Relaxed structures from a DFT study of H at the Σ5 (210)[001] symmetric tilt grain boundary in fcc Au

They can include metastable forms and reference structures, such as a clean host or a free molecule. Learned potentials proposed many of the starting structures, and made any amorphous part.

A periodic cell (Au116H), relaxed in r2SCAN with the first 14 atoms held:
117
Lattice="8.249 0 0 0 9.2226 0 0 0 27.4484" pbc="T T T"
Au 1.565 3.724 0.496
Au 4.618 3.721 0.494
Au 3.091 1.327 0.609
Au 7.217 8.387 0.556
Au 7.221 1.814 1.338
Au 5.208 6.375 1.347
Au 0.982 6.38 1.353
Au 0.982 1.768 26.095
Au 5.208 1.764 26.102
Au 7.221 6.426 26.11
Au 3.091 5.938 26.84
Au 7.217 3.776 26.893
Au 1.565 8.335 26.952
Au 4.618 8.333 26.954
Au 1.115 0.03 2.183
Au 5.064 0.034 2.184
Au 7.213 4.543 2.212
Au 3.093 4.745 2.508
Au 1.054 2.756 3.111
Au 5.125 2.755 3.112
Au 3.091 7.465 3.132
Au 7.213 7.362 3.182
Au 7.213 0.907 4.048
Au 3.089 0.978 3.997
Au 5.207 5.525 4.148
Au 0.973 5.524 4.151
Au 7.209 3.651 5.032
Au 1.034 8.31 4.98
Au 5.141 8.307 4.98
Au 3.083 3.655 5.093
Au 1.024 1.833 5.899
Au 5.148 1.838 5.892
Au 3.087 6.443 5.918
Au 7.208 6.454 5.958
Au 7.21 0.001 6.806
Au 3.078 9.219 6.809
Au 1.013 4.582 6.894
Au 5.138 4.59 6.897
Au 1.035 7.361 7.744
Au 3.072 2.743 7.829
Au 7.204 2.748 7.806
Au 5.127 7.366 7.756
Au 5.127 0.918 8.621
Au 1.009 0.932 8.675
Au 3.065 5.506 8.719
Au 7.207 5.498 8.706
Au 7.241 8.286 9.536
Au 3.013 8.291 9.591
Au 5.133 3.604 9.691
Au 1.028 3.688 9.671
Au 5.159 6.358 10.493
Au 1.016 6.467 10.532
Au 3.09 1.809 10.623
Au 7.158 1.846 10.576
Au 5.138 9.07 11.225
Au 0.97 0.062 11.493
Au 7.117 4.571 11.518
Au 3.177 4.453 11.584
H 3.967 6.098 11.841
Au 7.232 7.429 12.336
Au 0.968 2.782 12.384
Au 2.938 7.577 12.543
Au 6.75 0.872 13.21
Au 5.22 3.305 13.204
Au 1.022 5.439 13.151
Au 3.735 0.947 13.272
Au 6.715 5.521 14.235
Au 1.125 0.824 14.271
Au 3.603 5.507 14.29
Au 5.212 7.906 14.385
Au 3.109 2.846 15.141
Au 7.355 2.846 15.059
Au 1.15 7.403 15.065
Au 7.22 9.196 15.903
Au 1.091 4.687 15.951
Au 3.256 9.215 15.952
Au 5.219 4.482 16.246
Au 7.266 6.482 16.834
Au 5.247 1.766 16.893
Au 1.086 1.86 16.913
Au 3.19 6.481 16.897
Au 5.236 8.257 17.747
Au 1.084 8.318 17.787
Au 3.094 3.703 17.907
Au 7.329 3.697 17.881
Au 3.154 0.92 18.728
Au 7.273 0.914 18.726
Au 1.074 5.569 18.774
Au 5.216 5.566 18.831
Au 3.14 7.383 19.638
Au 7.269 7.384 19.643
Au 1.078 2.766 19.703
Au 5.198 2.779 19.675
Au 3.128 4.63 20.644
Au 7.261 4.627 20.633
Au 1.069 9.216 20.555
Au 5.203 9.22 20.552
Au 3.134 1.846 21.513
Au 7.243 1.855 21.487
Au 1.06 6.462 21.552
Au 5.191 6.465 21.561
Au 3.124 8.281 22.359
Au 7.247 8.275 22.422
Au 1.063 3.707 22.465
Au 5.177 3.705 22.463
Au 0.998 0.927 23.291
Au 5.229 0.921 23.305
Au 7.239 5.524 23.399
Au 3.108 5.594 23.447
Au 7.229 2.756 24.268
Au 3.109 2.857 24.299
Au 1.073 7.37 24.339
Au 5.139 7.372 24.336
Au 3.098 0.142 24.944
Au 7.228 9.156 25.236
Au 1.127 4.642 25.264
Au 5.072 4.648 25.263

A periodic cell (Au116H), relaxed in r2SCAN with the first 14 atoms held:
117
Lattice="8.249 0 0 0 9.2226 0 0 0 27.4484" pbc="T T T"
Au 1.565 3.724 0.496
Au 4.618 3.721 0.494
Au 3.091 1.327 0.609
Au 7.217 8.387 0.556
Au 7.221 1.814 1.338
Au 5.208 6.375 1.347
Au 0.982 6.38 1.353
Au 0.982 1.768 26.095
Au 5.208 1.764 26.102
Au 7.221 6.426 26.11
Au 3.091 5.938 26.84
Au 7.217 3.776 26.893
Au 1.565 8.335 26.952
Au 4.618 8.333 26.954
Au 1.124 0.026 2.184
Au 5.072 0.035 2.184
Au 7.226 4.543 2.211
Au 3.101 4.745 2.507
Au 1.072 2.754 3.109
Au 5.144 2.757 3.114
Au 3.107 7.464 3.138
Au 7.23 7.361 3.18
Au 7.24 0.907 4.047
Au 3.108 0.978 3.999
Au 5.231 5.524 4.145
Au 0.998 5.528 4.154
Au 7.249 3.654 5.032
Au 1.066 8.31 4.984
Au 5.176 8.307 4.98
Au 3.129 3.656 5.092
Au 1.06 1.838 5.9
Au 5.194 1.838 5.892
Au 3.132 6.443 5.923
Au 7.248 6.454 5.958
Au 3.132 0.001 6.8
Au 7.265 0 6.814
Au 1.075 4.584 6.892
Au 5.212 4.59 6.898
Au 1.081 7.365 7.748
Au 3.144 2.749 7.821
Au 7.276 2.75 7.816
Au 5.203 7.37 7.757
Au 5.226 0.923 8.622
Au 1.092 0.936 8.676
Au 3.144 5.506 8.706
Au 7.288 5.505 8.721
Au 3.115 8.296 9.547
Au 7.341 8.294 9.583
Au 5.232 3.609 9.692
Au 1.085 3.691 9.672
Au 5.195 6.367 10.491
Au 1.103 6.472 10.534
Au 7.275 1.818 10.624
Au 3.208 1.85 10.579
Au 5.228 9.076 11.227
Au 1.15 0.072 11.495
Au 3.26 4.569 11.52
Au 7.198 4.467 11.583
H 6.386 6.095 11.834
Au 1.154 2.791 12.387
Au 3.129 7.441 12.354
Au 7.434 7.577 12.523
Au 3.634 0.883 13.217
Au 5.169 3.308 13.207
Au 1.112 5.445 13.155
Au 6.655 0.948 13.268
Au 3.671 5.52 14.231
Au 1.011 0.834 14.275
Au 6.779 5.523 14.293
Au 5.166 7.913 14.38
Au 3.017 2.855 15.058
Au 7.268 2.853 15.143
Au 0.962 7.412 15.063
Au 7.116 0.001 15.949
Au 3.154 9.197 15.909
Au 1.029 4.696 15.954
Au 5.161 4.487 16.246
Au 3.102 6.485 16.833
Au 5.12 1.771 16.894
Au 1.035 1.866 16.916
Au 7.179 6.486 16.903
Au 5.132 8.26 17.746
Au 1.029 8.322 17.788
Au 3.036 3.707 17.872
Au 7.267 3.702 17.917
Au 3.086 0.921 18.729
Au 7.205 0.92 18.726
Au 1.032 5.572 18.776
Au 5.142 5.57 18.832
Au 3.085 7.383 19.632
Au 1.039 2.772 19.704
Au 5.141 2.781 19.677
Au 7.214 7.392 19.651
Au 5.152 0.001 20.552
Au 3.086 4.629 20.637
Au 7.219 4.634 20.642
Au 1.022 9.219 20.555
Au 3.096 1.847 21.519
Au 7.21 1.859 21.483
Au 1.027 6.463 21.553
Au 5.154 6.468 21.561
Au 3.088 8.282 22.361
Au 7.215 8.279 22.419
Au 1.036 3.709 22.468
Au 5.147 3.708 22.462
Au 0.975 0.926 23.294
Au 5.208 0.925 23.302
Au 7.217 5.527 23.402
Au 3.092 5.595 23.447
Au 7.215 2.756 24.268
Au 3.095 2.858 24.301
Au 1.06 7.372 24.338
Au 5.125 7.372 24.337
Au 3.091 0.144 24.944
Au 7.218 9.156 25.235
Au 1.119 4.645 25.265
Au 5.067 4.645 25.262

A slab (Au116H), relaxed in r2SCAN with the first 14 atoms held:
117
Lattice="8.249 0 0 0 9.2226 0 0 0 39.73" pbc="T T F"
Au 5.315 1.647 18.042
Au 1.077 1.665 17.986
Au 7.352 6.333 17.99
Au 7.306 3.704 18.808
Au 3.163 5.833 18.756
Au 1.633 8.233 18.85
Au 4.664 8.226 18.871
Au 1.645 3.607 19.847
Au 4.696 3.619 19.857
Au 7.263 8.276 19.896
Au 3.159 1.224 19.983
Au 7.235 1.705 20.655
Au 1.012 6.257 20.672
Au 5.258 6.273 20.717
H 2.278 1.898 5.712
Au 1.122 0.762 6.407
Au 3.149 2.646 7.052
Au 7.383 2.605 7.196
Au 1.102 7.25 7.159
Au 7.258 8.979 7.804
Au 5.246 4.267 7.872
Au 1.109 4.535 7.851
Au 3.236 8.927 7.906
Au 7.166 6.208 8.549
Au 5.229 1.524 8.625
Au 3.301 6.19 8.569
Au 1.127 1.757 9.038
Au 5.277 8.06 9.566
Au 3.205 3.582 9.738
Au 7.325 3.629 9.817
Au 1.118 8.182 9.801
Au 3.261 0.806 10.64
Au 7.233 0.798 10.636
Au 5.253 5.436 10.611
Au 1.154 5.461 10.655
Au 3.221 7.253 11.503
Au 7.302 7.254 11.512
Au 5.258 2.667 11.569
Au 1.15 2.702 11.657
Au 3.223 4.517 12.501
Au 7.305 4.533 12.525
Au 1.127 9.125 12.463
Au 5.253 9.092 12.452
Au 3.212 1.74 13.429
Au 7.31 1.759 13.398
Au 1.128 6.357 13.428
Au 5.26 6.352 13.425
Au 3.195 8.162 14.26
Au 7.313 8.168 14.313
Au 1.147 3.616 14.377
Au 5.252 3.603 14.383
Au 1.077 0.824 15.182
Au 5.313 0.816 15.21
Au 7.31 5.422 15.287
Au 3.203 5.481 15.319
Au 7.31 2.657 16.188
Au 3.213 2.752 16.22
Au 1.17 7.263 16.218
Au 5.227 7.269 16.241
Au 3.183 0.039 16.841
Au 7.32 9.055 17.134
Au 1.226 4.529 17.155
Au 5.157 4.564 17.187
Au 1.153 9.149 21.529
Au 7.261 4.435 21.582
Au 5.122 9.133 21.56
Au 3.146 4.65 21.862
Au 5.173 2.65 22.48
Au 1.096 2.651 22.456
Au 7.274 7.256 22.537
Au 3.122 7.364 22.498
Au 3.133 0.879 23.341
Au 7.269 0.814 23.38
Au 1.028 5.432 23.504
Au 5.259 5.437 23.52
Au 1.083 8.212 24.349
Au 5.197 8.208 24.347
Au 3.14 3.57 24.446
Au 7.269 3.559 24.384
Au 1.091 1.74 25.251
Au 5.197 1.742 25.254
Au 3.143 6.353 25.291
Au 7.274 6.358 25.348
Au 7.267 9.143 26.137
Au 3.147 9.132 26.175
Au 1.073 4.506 26.264
Au 5.225 4.506 26.267
Au 7.276 2.671 27.133
Au 1.111 7.279 27.126
Au 5.188 7.281 27.127
Au 3.15 2.679 27.175
Au 1.092 0.86 28.01
Au 5.213 0.858 28.008
Au 3.155 5.382 28.097
Au 7.276 5.377 28.154
Au 7.278 8.181 28.873
Au 3.152 8.192 28.996
Au 1.105 3.598 29.092
Au 5.206 3.596 29.094
Au 1.107 6.341 29.842
Au 5.199 6.341 29.844
Au 3.154 1.807 29.899
Au 7.28 1.827 29.874
Au 1.03 9.103 30.624
Au 5.277 9.105 30.622
Au 7.279 4.476 31.237
Au 1.801 4.406 31.819
Au 4.51 4.41 31.833
Au 3.156 6.905 31.917
Au 0.415 2.146 32.386
Au 5.892 2.145 32.383
Au 0.397 6.68 32.542
Au 5.913 6.68 32.543
Au 3.154 2.147 32.719
Au 7.279 9.031 32.831
Au 1.793 9.013 33.26
Au 4.514 9.013 33.259

A slab (Au116H), relaxed in r2SCAN with the first 14 atoms held:
117
Lattice="8.249 0 0 0 9.2226 0 0 0 39.73" pbc="T T F"
Au 5.315 1.647 18.042
Au 1.077 1.665 17.986
Au 7.352 6.333 17.99
Au 7.306 3.704 18.808
Au 3.163 5.833 18.756
Au 1.633 8.233 18.85
Au 4.664 8.226 18.871
Au 1.645 3.607 19.847
Au 4.696 3.619 19.857
Au 7.263 8.276 19.896
Au 3.159 1.224 19.983
Au 7.235 1.705 20.655
Au 1.012 6.257 20.672
Au 5.258 6.273 20.717
Au 1.127 0.757 6.452
H 4.277 3.741 6.473
Au 3.092 2.596 7.069
Au 7.409 2.574 7.173
Au 1.107 7.262 7.171
Au 5.288 4.331 7.784
Au 7.199 8.965 7.811
Au 1.101 4.539 7.858
Au 3.267 8.972 7.857
Au 3.266 6.236 8.629
Au 7.171 6.23 8.564
Au 5.25 1.564 8.698
Au 1.171 1.79 9.006
Au 5.249 8.074 9.584
Au 3.201 3.62 9.799
Au 7.285 3.629 9.784
Au 1.115 8.19 9.807
Au 3.252 0.808 10.647
Au 7.276 0.812 10.63
Au 5.245 5.431 10.583
Au 1.132 5.458 10.658
Au 3.22 7.254 11.52
Au 7.287 7.258 11.518
Au 1.122 2.695 11.644
Au 5.25 2.668 11.564
Au 5.261 9.102 12.446
Au 3.212 4.53 12.541
Au 7.304 4.539 12.516
Au 1.131 9.128 12.467
Au 3.205 1.748 13.435
Au 7.296 1.76 13.399
Au 1.128 6.361 13.429
Au 5.259 6.351 13.422
Au 3.2 8.171 14.263
Au 7.313 8.172 14.311
Au 1.142 3.615 14.368
Au 5.255 3.605 14.374
Au 1.072 0.829 15.183
Au 5.307 0.816 15.213
Au 7.31 5.425 15.286
Au 3.201 5.493 15.345
Au 7.309 2.661 16.185
Au 3.214 2.758 16.22
Au 1.166 7.268 16.216
Au 5.231 7.274 16.238
Au 3.18 0.045 16.847
Au 7.321 9.058 17.134
Au 1.222 4.527 17.156
Au 5.161 4.561 17.185
Au 1.153 9.148 21.529
Au 7.261 4.434 21.582
Au 5.121 9.131 21.559
Au 3.147 4.648 21.863
Au 5.173 2.649 22.477
Au 1.097 2.651 22.456
Au 7.274 7.254 22.537
Au 3.122 7.363 22.497
Au 3.133 0.879 23.34
Au 7.27 0.814 23.38
Au 1.029 5.432 23.505
Au 5.26 5.437 23.521
Au 1.084 8.214 24.349
Au 5.199 8.209 24.346
Au 3.142 3.571 24.448
Au 7.27 3.56 24.383
Au 1.093 1.742 25.251
Au 5.197 1.743 25.252
Au 3.144 6.355 25.29
Au 7.276 6.359 25.349
Au 7.269 9.145 26.138
Au 3.148 9.134 26.174
Au 1.074 4.507 26.265
Au 5.226 4.506 26.268
Au 7.277 2.672 27.133
Au 1.113 7.281 27.126
Au 5.19 7.283 27.126
Au 3.151 2.681 27.176
Au 1.094 0.861 28.011
Au 5.214 0.86 28.007
Au 3.156 5.384 28.096
Au 7.277 5.378 28.154
Au 7.279 8.183 28.874
Au 3.152 8.194 28.995
Au 1.107 3.599 29.094
Au 5.206 3.598 29.096
Au 1.107 6.343 29.842
Au 5.2 6.344 29.843
Au 3.156 1.807 29.9
Au 7.281 1.829 29.874
Au 1.031 9.104 30.625
Au 5.277 9.108 30.622
Au 7.28 4.481 31.234
Au 1.803 4.412 31.822
Au 4.512 4.415 31.834
Au 3.157 6.91 31.916
Au 0.418 2.149 32.382
Au 5.893 2.149 32.38
Au 0.399 6.685 32.542
Au 5.915 6.686 32.542
Au 3.156 2.152 32.721
Au 7.28 9.036 32.833
Au 1.795 9.018 33.262
Au 4.515 9.018 33.259

A slab (Au116H), relaxed in r2SCAN with the first 14 atoms held:
117
Lattice="8.249 0 0 0 9.2226 0 0 0 39.73" pbc="T T F"
Au 5.315 1.647 18.042
Au 1.077 1.665 17.986
Au 7.352 6.333 17.99
Au 7.306 3.704 18.808
Au 3.163 5.833 18.756
Au 1.633 8.233 18.85
Au 4.664 8.226 18.871
Au 1.645 3.607 19.847
Au 4.696 3.619 19.857
Au 7.263 8.276 19.896
Au 3.159 1.224 19.983
Au 7.235 1.705 20.655
Au 1.012 6.257 20.672
Au 5.258 6.273 20.717
Au 1.121 0.805 6.457
H 2.151 3.868 6.472
Au 3.166 2.596 7.121
Au 1.158 7.314 7.131
Au 7.37 2.587 7.184
Au 1.077 4.59 7.667
Au 3.296 8.983 7.812
Au 7.229 8.969 7.823
Au 5.279 4.31 7.92
Au 3.295 6.237 8.616
Au 7.249 6.23 8.594
Au 5.232 1.555 8.659
Au 1.143 1.773 9.046
Au 5.272 8.065 9.571
Au 3.215 3.612 9.814
Au 7.348 3.635 9.806
Au 1.138 8.189 9.788
Au 3.264 0.801 10.645
Au 7.243 0.801 10.628
Au 5.262 5.441 10.623
Au 1.154 5.455 10.602
Au 3.217 7.254 11.507
Au 7.309 7.255 11.516
Au 5.274 2.663 11.585
Au 1.152 2.707 11.652
Au 5.256 9.092 12.449
Au 3.217 4.534 12.543
Au 7.309 4.541 12.524
Au 1.126 9.131 12.454
Au 3.212 1.749 13.438
Au 7.318 1.759 13.401
Au 1.134 6.36 13.413
Au 5.261 6.353 13.433
Au 3.196 8.171 14.259
Au 7.317 8.17 14.307
Au 1.143 3.619 14.373
Au 5.254 3.604 14.386
Au 1.081 0.825 15.183
Au 5.314 0.818 15.207
Au 7.315 5.427 15.286
Au 3.2 5.494 15.342
Au 7.31 2.66 16.186
Au 3.212 2.757 16.229
Au 1.165 7.27 16.213
Au 5.232 7.275 16.239
Au 3.184 0.042 16.845
Au 7.319 9.058 17.132
Au 1.221 4.529 17.156
Au 5.161 4.565 17.189
Au 1.153 9.147 21.529
Au 7.26 4.436 21.583
Au 5.12 9.134 21.559
Au 3.145 4.649 21.863
Au 1.095 2.651 22.455
Au 5.172 2.651 22.48
Au 7.272 7.256 22.536
Au 3.123 7.364 22.498
Au 3.132 0.881 23.342
Au 7.268 0.816 23.38
Au 1.027 5.433 23.506
Au 5.256 5.439 23.52
Au 1.081 8.215 24.349
Au 5.196 8.212 24.347
Au 3.139 3.573 24.448
Au 7.267 3.562 24.383
Au 1.09 1.744 25.251
Au 5.195 1.745 25.254
Au 3.141 6.358 25.29
Au 7.272 6.362 25.348
Au 7.266 9.147 26.137
Au 3.145 9.137 26.175
Au 1.071 4.51 26.264
Au 5.223 4.51 26.268
Au 7.274 2.676 27.133
Au 1.109 7.284 27.127
Au 5.186 7.286 27.127
Au 3.149 2.684 27.176
Au 1.09 0.865 28.01
Au 5.211 0.862 28.009
Au 3.152 5.388 28.096
Au 7.274 5.382 28.155
Au 7.275 8.187 28.874
Au 3.15 8.198 28.996
Au 1.103 3.603 29.092
Au 5.203 3.602 29.095
Au 1.105 6.347 29.842
Au 5.197 6.346 29.843
Au 3.152 1.812 29.9
Au 7.277 1.833 29.875
Au 1.028 9.11 30.624
Au 5.275 9.111 30.624
Au 7.277 4.482 31.236
Au 1.799 4.413 31.82
Au 4.508 4.416 31.833
Au 3.154 6.911 31.916
Au 0.413 2.152 32.385
Au 5.889 2.151 32.383
Au 0.395 6.686 32.542
Au 5.911 6.687 32.543
Au 3.151 2.153 32.719
Au 7.276 9.037 32.834
Au 1.791 9.019 33.261
Au 4.511 9.019 33.261

A slab (Au116H), relaxed in r2SCAN with the first 14 atoms held:
117
Lattice="8.249 0 0 0 9.2226 0 0 0 39.73" pbc="T T F"
Au 5.315 1.647 18.042
Au 1.077 1.665 17.986
Au 7.352 6.333 17.99
Au 7.306 3.704 18.808
Au 3.163 5.833 18.756
Au 1.633 8.233 18.85
Au 4.664 8.226 18.871
Au 1.645 3.607 19.847
Au 4.696 3.619 19.857
Au 7.263 8.276 19.896
Au 3.159 1.224 19.983
Au 7.235 1.705 20.655
Au 1.012 6.257 20.672
Au 5.258 6.273 20.717
H 8.213 1.902 5.7
Au 1.14 0.787 6.404
Au 7.368 2.668 7.05
Au 3.135 2.622 7.18
Au 1.162 7.27 7.157
Au 3.251 9.005 7.811
Au 5.274 4.286 7.872
Au 1.167 4.553 7.851
Au 7.278 8.943 7.897
Au 5.285 1.544 8.627
Au 3.351 6.231 8.552
Au 7.22 6.206 8.567
Au 1.151 1.775 9.034
Au 5.242 8.078 9.565
Au 7.316 3.595 9.742
Au 3.199 3.645 9.805
Au 1.147 8.197 9.8
Au 3.283 0.811 10.643
Au 7.256 0.82 10.63
Au 5.272 5.45 10.61
Au 1.116 5.472 10.654
Au 3.215 7.257 11.496
Au 7.298 7.27 11.516
Au 5.25 2.679 11.568
Au 1.135 2.711 11.655
Au 3.212 4.533 12.527
Au 7.296 4.53 12.5
Au 1.125 9.134 12.462
Au 5.27 9.1 12.451
Au 3.201 1.749 13.436
Au 7.301 1.763 13.393
Au 1.132 6.361 13.428
Au 5.258 6.355 13.424
Au 3.202 8.172 14.253
Au 7.314 8.167 14.318
Au 1.139 3.62 14.378
Au 5.25 3.607 14.384
Au 1.072 0.827 15.182
Au 5.305 0.821 15.208
Au 7.311 5.424 15.278
Au 3.201 5.488 15.33
Au 7.308 2.659 16.183
Au 3.213 2.758 16.231
Au 1.168 7.268 16.215
Au 5.227 7.273 16.241
Au 3.18 0.04 16.843
Au 7.317 9.06 17.131
Au 1.221 4.533 17.158
Au 5.162 4.567 17.188
Au 1.155 9.146 21.529
Au 7.261 4.434 21.58
Au 5.121 9.131 21.561
Au 3.146 4.647 21.865
Au 1.096 2.649 22.454
Au 5.173 2.648 22.479
Au 7.273 7.254 22.537
Au 3.124 7.361 22.502
Au 3.133 0.878 23.34
Au 7.269 0.813 23.381
Au 1.028 5.431 23.504
Au 5.26 5.435 23.521
Au 1.082 8.211 24.349
Au 5.199 8.206 24.349
Au 3.141 3.568 24.447
Au 7.269 3.559 24.382
Au 1.091 1.739 25.25
Au 5.196 1.74 25.254
Au 3.143 6.352 25.292
Au 7.274 6.357 25.35
Au 7.268 9.142 26.138
Au 3.147 9.13 26.174
Au 1.072 4.505 26.264
Au 5.225 4.503 26.268
Au 7.276 2.67 27.133
Au 1.111 7.277 27.128
Au 5.188 7.278 27.129
Au 3.149 2.677 27.174
Au 1.09 0.857 28.01
Au 5.213 0.855 28.008
Au 3.153 5.38 28.098
Au 7.275 5.374 28.156
Au 7.276 8.178 28.875
Au 3.15 8.19 28.994
Au 1.104 3.596 29.092
Au 5.203 3.593 29.095
Au 1.104 6.339 29.844
Au 5.197 6.338 29.846
Au 3.153 1.804 29.897
Au 7.279 1.824 29.874
Au 1.031 9.101 30.625
Au 5.273 9.104 30.622
Au 7.277 4.472 31.239
Au 1.799 4.402 31.821
Au 4.508 4.406 31.834
Au 3.153 6.9 31.914
Au 0.413 2.141 32.385
Au 5.89 2.14 32.383
Au 0.395 6.675 32.546
Au 5.911 6.676 32.545
Au 3.151 2.141 32.718
Au 7.276 9.026 32.833
Au 1.79 9.008 33.262
Au 4.511 9.008 33.258

A slab (Au115H), relaxed in r2SCAN with the first 14 atoms held:
116
Lattice="8.249 0 0 0 9.2226 0 0 0 39.73" pbc="T T F"
Au 5.315 1.647 18.042
Au 1.077 1.665 17.986
Au 7.352 6.333 17.99
Au 7.306 3.704 18.808
Au 3.163 5.833 18.756
Au 1.633 8.233 18.85
Au 4.664 8.226 18.871
Au 1.645 3.607 19.847
Au 4.696 3.619 19.857
Au 7.263 8.276 19.896
Au 3.159 1.224 19.983
Au 7.235 1.705 20.655
Au 1.012 6.257 20.672
Au 5.258 6.273 20.717
H 0.08 1.957 5.903
Au 1.149 0.829 6.7
Au 7.397 2.662 7.204
Au 1.158 7.285 7.231
Au 3.107 2.604 7.285
Au 1.171 4.541 7.876
Au 7.225 8.923 7.936
Au 3.281 8.984 7.914
Au 5.27 4.279 7.997
Au 3.341 6.215 8.625
Au 7.228 6.191 8.631
Au 5.274 1.545 8.704
Au 5.25 8.072 9.662
Au 3.132 3.605 9.828
Au 7.371 3.575 9.795
Au 1.127 8.264 9.808
Au 3.191 0.85 10.615
Au 7.315 0.847 10.6
Au 5.26 5.447 10.677
Au 1.114 5.462 10.668
Au 1.124 2.63 11.535
Au 3.187 7.275 11.516
Au 7.314 7.278 11.545
Au 5.242 2.658 11.563
Au 3.184 4.515 12.523
Au 7.315 4.514 12.515
Au 1.115 9.132 12.469
Au 5.256 9.104 12.454
Au 3.184 1.753 13.415
Au 7.303 1.763 13.379
Au 1.131 6.356 13.44
Au 5.253 6.354 13.432
Au 3.194 8.174 14.269
Au 7.31 8.166 14.333
Au 1.132 3.606 14.368
Au 5.246 3.603 14.369
Au 1.069 0.825 15.181
Au 5.3 0.824 15.199
Au 7.309 5.417 15.283
Au 3.199 5.48 15.323
Au 7.304 2.656 16.18
Au 3.21 2.758 16.218
Au 1.171 7.263 16.226
Au 5.221 7.269 16.244
Au 3.181 0.049 16.848
Au 7.314 9.061 17.131
Au 1.222 4.532 17.162
Au 5.16 4.561 17.184
Au 1.155 9.146 21.529
Au 7.262 4.433 21.581
Au 5.122 9.131 21.561
Au 3.146 4.646 21.865
Au 1.096 2.647 22.454
Au 5.173 2.648 22.481
Au 7.273 7.253 22.537
Au 3.124 7.36 22.502
Au 3.133 0.877 23.341
Au 7.269 0.811 23.38
Au 1.028 5.43 23.504
Au 5.259 5.434 23.522
Au 1.082 8.209 24.349
Au 3.14 3.567 24.447
Au 7.269 3.557 24.383
Au 5.199 8.205 24.35
Au 1.091 1.737 25.25
Au 5.196 1.738 25.256
Au 3.143 6.349 25.292
Au 7.274 6.355 25.351
Au 7.268 9.139 26.138
Au 3.146 9.127 26.174
Au 1.072 4.502 26.264
Au 5.225 4.501 26.269
Au 7.275 2.666 27.133
Au 1.111 7.273 27.128
Au 5.187 7.275 27.13
Au 3.149 2.674 27.174
Au 1.09 0.853 28.011
Au 5.213 0.851 28.009
Au 3.152 5.376 28.098
Au 7.275 5.371 28.157
Au 7.276 8.175 28.875
Au 3.15 8.186 28.995
Au 1.103 3.592 29.092
Au 5.203 3.59 29.095
Au 1.105 6.335 29.844
Au 5.197 6.334 29.847
Au 3.153 1.8 29.897
Au 7.279 1.819 29.874
Au 1.03 9.097 30.625
Au 5.273 9.098 30.623
Au 7.274 4.466 31.24
Au 1.796 4.396 31.822
Au 4.505 4.4 31.833
Au 3.151 6.893 31.917
Au 0.41 2.135 32.388
Au 5.888 2.134 32.382
Au 0.393 6.669 32.545
Au 5.909 6.668 32.548
Au 3.149 2.135 32.718
Au 7.274 9.02 32.833
Au 1.788 9.002 33.263
Au 4.508 9.001 33.258

A slab (Au115H), relaxed in r2SCAN with the first 14 atoms held:
116
Lattice="8.249 0 0 0 9.2226 0 0 0 39.73" pbc="T T F"
Au 5.315 1.647 18.042
Au 1.077 1.665 17.986
Au 7.352 6.333 17.99
Au 7.306 3.704 18.808
Au 3.163 5.833 18.756
Au 1.633 8.233 18.85
Au 4.664 8.226 18.871
Au 1.645 3.607 19.847
Au 4.696 3.619 19.857
Au 7.263 8.276 19.896
Au 3.159 1.224 19.983
Au 7.235 1.705 20.655
Au 1.012 6.257 20.672
Au 5.258 6.273 20.717
H 7.396 0.94 6.413
Au 7.373 2.52 7.196
Au 3.163 2.608 7.249
Au 1.19 7.168 7.214
Au 7.344 8.936 7.688
Au 1.109 4.445 7.849
Au 5.303 4.276 7.915
Au 3.139 9.007 7.926
Au 7.194 6.241 8.537
Au 3.368 6.213 8.581
Au 5.239 1.496 8.711
Au 1.165 1.655 8.89
Au 5.305 8.061 9.559
Au 3.178 3.638 9.823
Au 7.367 3.619 9.783
Au 1.08 8.164 9.791
Au 7.275 0.803 10.611
Au 5.273 5.432 10.626
Au 3.243 0.803 10.669
Au 1.146 5.461 10.684
Au 5.271 2.654 11.549
Au 7.301 7.24 11.532
Au 3.221 7.252 11.497
Au 1.131 2.66 11.61
Au 5.267 9.089 12.438
Au 3.219 4.507 12.532
Au 7.306 4.512 12.516
Au 1.126 9.102 12.461
Au 3.204 1.74 13.427
Au 7.311 1.749 13.395
Au 5.261 6.346 13.428
Au 1.133 6.351 13.447
Au 3.207 8.163 14.262
Au 7.31 8.164 14.316
Au 1.139 3.604 14.368
Au 5.258 3.593 14.376
Au 1.079 0.818 15.176
Au 5.307 0.814 15.205
Au 7.312 5.412 15.289
Au 3.202 5.48 15.322
Au 7.309 2.653 16.186
Au 3.212 2.754 16.217
Au 1.168 7.265 16.22
Au 5.227 7.268 16.242
Au 3.183 0.045 16.846
Au 7.318 9.057 17.131
Au 1.226 4.528 17.157
Au 5.158 4.562 17.186
Au 1.153 9.147 21.53
Au 7.261 4.435 21.583
Au 5.122 9.132 21.561
Au 3.145 4.649 21.863
Au 5.173 2.65 22.478
Au 1.095 2.652 22.456
Au 7.273 7.255 22.536
Au 3.123 7.364 22.502
Au 3.132 0.88 23.339
Au 7.269 0.815 23.38
Au 1.028 5.432 23.504
Au 5.257 5.437 23.521
Au 1.081 8.211 24.349
Au 5.198 8.208 24.349
Au 3.141 3.57 24.446
Au 7.268 3.56 24.385
Au 1.091 1.74 25.25
Au 5.195 1.742 25.253
Au 3.142 6.352 25.292
Au 7.274 6.359 25.349
Au 7.267 9.143 26.137
Au 3.146 9.132 26.175
Au 1.072 4.505 26.264
Au 5.224 4.505 26.268
Au 7.275 2.671 27.133
Au 1.111 7.278 27.127
Au 5.187 7.28 27.128
Au 3.149 2.678 27.174
Au 1.091 0.859 28.01
Au 5.213 0.857 28.008
Au 3.153 5.381 28.097
Au 7.275 5.375 28.155
Au 7.277 8.18 28.873
Au 3.15 8.19 28.996
Au 1.104 3.597 29.092
Au 5.203 3.595 29.094
Au 1.104 6.34 29.843
Au 5.198 6.339 29.844
Au 3.152 1.804 29.897
Au 7.279 1.825 29.873
Au 1.031 9.102 30.624
Au 5.274 9.104 30.622
Au 7.278 4.474 31.237
Au 1.8 4.405 31.821
Au 4.508 4.408 31.833
Au 3.154 6.902 31.914
Au 0.414 2.144 32.384
Au 5.891 2.142 32.382
Au 0.397 6.677 32.545
Au 5.912 6.678 32.543
Au 3.152 2.143 32.717
Au 7.278 9.028 32.832
Au 1.792 9.01 33.261
Au 4.512 9.01 33.259
